At the PBEsol ΔSCF on r2SCAN+rVV10 geometries level, a surface Hf atom (bonded to 6 O, and to Cl of the adsorbate; 1.1 Å below the adsorbate-free surface's top heavy atom) beside the adsorbed product of the step O-H* + O-HfCl3* → (O)2HfCl2* + HCl (earlier: HfCl4 binds at O-H and loses Cl as HCl) on hydroxylated m-HfO2(001) at a bridging OH coverage of 7.6 nm⁻² (surface concentration Γ = 0.95 nm⁻²) (remark: its lab check passed, but had no case like this; its calibration, in a metal, may not carry over; the product may have lower forms; less sure for a transition metal in a compound) shows a Hf 4f7/2 binding energy (referenced to the vacuum level of the adsorbate-free surface, calibrated to one measured line) of 21.42 eV.